Calculated properties

gaseous NbF3(OtBu), name: (tert-butoxo)trifluoroniobium by ωB97M-V//ωB97X-D3(BJ) (remark: not checked against measurements) -> adiabatic electron affinity (AEA) 1.25 eV
antipolar orthorhombic (Pbca) ZrO2 where La occupies 6.25% of the cation sites and the O sublattice has 1.56% compensating and 3.12% uncompensated vacancies, fully relaxed Zr30La2O61 supercell, one special quasi-random structure by r2SCAN+rVV10 (remark: not checked against measurements) -> shortest pseudocubic lattice parameter 5.048 Å, intermediate axis length of the pseudocubic unit cell 5.113 Å, largest pseudocubic lattice parameter 5.286 Å
luzonite Ga3AlAs4, Mo_Ga, atomically ordered alloy by DD-RSH-CAM -> 0–0 transition energy for electron capture starting from charge state +1 1.05 eV, lattice relaxation energy for electron capture by the +1 charge state 0.21 eV, average phonon energy for electron capture in charge state +1 23 meV, lower bound to the Huang-Rhys S factor for electron capture at a centre in charge state +1 9.1, classical electron capture barrier for charge state +1 0.87 eV, Eem (radiative e⁻ capture, initial charge +1) 0.85 eV
amorphous In-Ga-Zn-O (In:Ga:Zn = 1:2:1), In atom (with a share of the trapped electrons; neighbours O at 2.12, 2.15, 2.18 and 2.44 Å; nearest metal In at 2.84 Å; 4.49 Å from the defect) at interstitial H (charge -1; as a hydroxyl; nearest metals Ga at 2.3 Å, Ga at 2.3 Å, Zn at 2.8 Å, Zn at 3.0 Å and In at 3.0 Å) by r2SCAN (remark: a learned potential made the glass; metals trap two of the electrons, and in HSE06 such forms are almost never as stable as charge +1; includes a lasting rearrangement of the glass) -> change in s-orbital occupation in the atomic sphere relative to the same atom in the defect-free structure 0.09
single Al atom adsorbed at a close-packed step of Ir(100) by transition-state theory on PBEsol with r2SCAN+rVV10's prefactor (remark: the same calculation in r2SCAN+rVV10 missed its lab check on barriers) -> per-path rate constant for adatom hopping on the terrace at 25 °C 9.2e-07 s⁻¹, per-path rate constant for adatom hopping on the terrace at 100 °C 0.0059 s⁻¹, per-path rate constant for adatom hopping on the terrace at 250 °C 130 s⁻¹, per-path rate constant for adatom hopping on the terrace at 400 °C 33000 s⁻¹
bare RuAl(110), ordered monolayer of the carboxylic acid C13H26O2 (R-COOH → RCOO* + ½ H2, R = dodecyl), 3.99 molecules per nm², 1 per cell by BEEF-vdW on rev-vdW-DF2 geometries (remark: not checked against measurements; r2SCAN+rVV10's magnetism here may be an artefact) -> ΔE_rxn per molecule (vs uncoated surface + gas, negative if favourable) -1.89 eV, work function of the unfunctionalized surface 4.90 eV
diamond cubic Si, Pt_Si-N_Si, μ_tot(q = +1) = 0 μB, μ_tot(q = 0) = 1 μB by HISS (remark: one charge is never the lowest (negative U)) -> mass-weighted displacement ΔQ between charge states +1 and 0 1.73 amu^½ Å, peak atomic displacement for the +1/0 charge-state pair 0.10 Å
amorphous In-Ga-Zn-O (In:Ga:Zn = 2:3:1), O atom (bonded to 2 Ga and 1 Zn at 1.82 to 2.02 Å), no defects, quench #7 by r2SCAN (remark: such values missed their lab check; a learned potential made the glass) -> C_Q(¹⁷O) 5.98 MHz, asymmetry parameter η of the electric field gradient tensor 0.12
HfO2-on-SiO2 dielectric stack on the (001) surface of silicon, Si atom (bonded to 3 O at 1.61 to 1.63 Å and 1 Si at 2.38 Å; 1.3 Å from the defect's centre; 2.3 Å into the amorphous SiO2 from the SiO2/HfO2 interface nearest the channel's upper face) at an O vacancy (charge 0; 2.1 Å into the amorphous SiO2 from the SiO2/HfO2 interface nearest the channel's upper face) in a stack by HSE06 ΔSCF (remark: atoms' shifts narrowly missed their lab check; one small model of the interface; the frozen core made Si's shifts 12% too large in test molecules; includes this model's interface dipole) -> Si 2p CLS vs. the average BE inside defect-free Si 3.00 eV
superlattice of alternating rutile TiO2 and SnO2 layers in the (101) orientation, layers alternately 1 and 3 cation planes thick, stress-free, space group Pc, axes in the ideal rutile setting by PBEsol on r2SCAN+rVV10 geometries (remark: not checked against measurements) -> mean Born effective charge Z*aa of O -2.26 e, mean Born charge of oxygen in the b direction -2.30 e, avg. O Born effective charge (BEC, cc component) -2.54 e
α-quartz SiO2(10-10) with 7.6 vicinal silanols per nm², after adsorbing 3.1 HF per nm², 1.31 nm² cell by r2SCAN+rVV10 -> average Bader charge, before surface modification, on surface Si atoms that receive 1 added F 3.36 e, mean QTAIM (Bader) atomic charge of surface Si in the modified surface, 1 added F attached 3.37 e, mean interatomic distance, prior to modification, along the Si–O back bonds that stay intact, for surface Si binding 1 added F 1.616 Å, mean d(Si–O) of intact back bonds, post-modification, surface Si with 1 added F 1.605 Å
gaseous SiCl3(OAc), name: (acetato)trichlorosilane by binary-encounter-Bethe (BEB) theory on G0W0 levels//ωB97X-D3(BJ) (remark: not checked against measurements) -> electron impact energy at maximum σ_ion 78 eV
gas-phase protolysis Ru(CH3)Cp(CO)2 + HCOOH → Ru(HCOO)Cp(CO)2 + CH4 by ωB97M-V//ωB97X-D3(BJ) -> Eckart transmission coefficient for the highest-energy transition state at 100 °C 1.5, Eckart transmission coefficient for the highest-energy transition state at 200 °C 1.3, Eckart transmission coefficient for the highest-energy transition state at 300 °C 1.2, Eckart transmission coefficient for the highest-energy transition state at 400 °C 1.1
amorphous indium gallium oxide with an atomic In:Ga ratio of 2:1, In atom (bonded to 5 O; 3.60 Å from the defect) at interstitial H (charge -1; as a hydroxyl; nearest metals In at 2.8 Å, In at 2.8 Å, In at 3.0 Å, In at 3.0 Å and In at 3.2 Å) by HSE06 on r2SCAN geometries (remark: such values missed their lab check, which had only other elements; a learned potential made the glass; metals trap two of the electrons, and in HSE06 such forms are almost never as stable as charge +1; includes a lasting rearrangement of the glass) -> indium-115 quadrupolar coupling C_Q 152 MHz
Pt2Si in I4/mmm, in shear on (011) along [100], other stresses relaxed by RPBE (remark: not checked against measurements; the crystal gives way abruptly) -> shear strain (engineering) at peak stress 7.9 %
InMe3 adsorbed on bare WC(0001), ending in W, coverage 1.14 per nm², reacted: split into InCH3 (on W) and 2 × CH3 (on W), 2 In-C bonds opened by rev-vdW-DF2 (remark: the same calculation in r2SCAN+rVV10 missed its lab check) -> adsorption energy with surface reaction, referenced to the gas-phase molecule (exothermic negative) -4.60 eV